## Pb₃SnTe₄ in P4/mmm, no. 123, +2.4% (001) biaxial strain, out-of-plane dimension fixed
DFT (PBE) results
theoretical min. direct gap: 0.507 eV

## Al₇PAs₅Sb in Cm, no. 8, in the Ga₇PAs₅Sb lattice
DFT (PBEsol) results
theoretical min. direct gap: 0.727 eV

## MoSeTe in P-6m2, +1.5% biaxial strain in the (0001) plane, other dimensions held
r²SCAN+rVV10 results
theoretical min. direct gap: 0.554 eV

## alpha-quartz GeO₂
WC results
theoretical min. direct gap: 3.022 eV
measured: band gap = 6.6 eV (hexagonal, quartz type)